We ran r2SCAN on SrTa2O3(PO4)2 [R-3m] and found that its calculated band-gap energy is 3.17 eV.